compound	space group	functional	net magnetization [μB per atom]
Cs3YBr6	P4_2/m	r2SCAN+rVV10	0.0